crystal & space group & case & functional & remark & result \\
\hline
wurtzite GaN & P63mc & Cd on Ga's site next to Sc on Ga's site, charge 0, spin 1/2, about Cs symmetry, nucleus: Ga with 4 N at 1.94 to 1.95 Å, 4.37 Å from the atom with the most spin, mean of 2 alike & r2SCAN on HSE06 geometries & - & ⁶⁹Ga quadrupole coupling constant 2.48 MHz; net unpaired spin inside the atomic Voronoi polyhedron 0.000 electrons \\
beta-Ga2O3 & - & Sr-on-Ga substitution (Sr_Ga), charge +2, spin 3/2, on the Ga site with 6 O at a mean 2.00 Å, about Cs symmetry, nucleus: Ga with 4 O at 1.83 to 1.92 Å, 4.67 Å from the atom with the most spin, mean of 2 alike & DD-PBE0 on HSE06 geometries & a lower, rearranged state exists; a state with opposed spins is lower; the ground state is unsure; the sign means little, as η is near 1 & ⁶⁹Ga quadrupole coupling constant 26.0 MHz \\